Computed values

We ran r2SCAN+U on a (100) slab of perovskite iron(II) titanate (Pnma, orthorhombic) (terminated by 2 O, with O beneath) and found that its site-projected magnetic moment of the outermost Fe atoms is 3.37 μB.

We ran r2SCAN+U on a (001) slab of V2MnAg2SrO8 (C2/c, monoclinic) (terminated by a half layer of SrO2, with V beneath) and found that its site-projected magnetic moment of the outermost Mn atoms is 4.17 μB.